Computed values

a free-standing (010) film of 6 cation layers cut from polar orthorhombic (Pca21) Hf0.5Zr0.5O2, polar axis c, Hf and Zr in alternate planes, with 1 × (O replaced by 2 Cl) on each face per 27 Å² cell / r2SCAN+rVV10 (remark: not checked against measurements; the bare film is only metastable) / ΔE per O → 2 Cl exchange vs. the bare slab (HCl in, H2O out, negative if favorable) -1.700 eV / ionisation energy change ΔIE from the bare film (bulk band-edge reference, two-face average) 1.16 eV
antipolar Pbca ZrO2 (100) slab in vacuum (6 cation layers), hkl in the 10.1 × 5.3 × 5.1 Å cell setting, 2 HF/27 Å² adsorbed on each face / LDA on r2SCAN+rVV10 geometries (remark: not checked against measurements; the bare film is only metastable) / binding energy per adsorbed HF relative to the pristine film (negative for favorable binding) -2.477 eV
free-standing (011) slab of polar orthorhombic (Pca21) HfO2 with 8 cation layers, polar axis [001], H2O-covered surfaces (3 H2O/37 Å² each) / PBEsol on r2SCAN+rVV10 geometries (remark: the same calculation in r2SCAN+rVV10 missed its lab check; includes the effect of the field from its faces' net charge; the bare film is only metastable) / binding energy per adsorbed H2O relative to the pristine film (negative for favorable binding) -1.400 eV